Computed values

compound & case & functional & remark & average length of the stretching bonds [Å] & Cartesian spring constant between the bonded atoms along the internuclear axis [eV/Å²] \\
\hline
amorphous SiO2 with 4.1 OH per nm² & band of the symmetric C-H stretch of CH2 bonded to C and N (the lower in wavenumber of 2 such; one mode per cell) at the reacting site before the step (O)2Hf(NEtMe)2* + H2O → (O)2Hf(NEtMe)(OH)* + HNEtMe (earlier: Hf(NEtMe)4 binds at O-H and loses NEtMe as HNEtMe, then the grafted group loses NEtMe as HNEtMe to another O-H), 1.5 nm² cell & r2SCAN+rVV10 & one small patch, and a learned potential made the glass & 1.103 & 26.7 \\